Within r2SCAN molecular dynamics, the recoil ejection of HfF from the surface of reconstructed clean monoclinic HfO2(001) after O → 2 F replacement at a density of 11.4 per nm² (outward normal kick, whole HfF moiety with shared ligands, anchored by 2 Hf-O, 4 Hf-F and 1 F-Hf bonds, Hf 1.22 Å below the highest atom, 1.06 nm² cell, 0 K) (remark: not checked against measurements; may be off, as the trajectory didn't conserve energy well) is found to have an estimated final outward KE of escaped HfF4 following a recoil of 20.23 eV of 1.11 eV.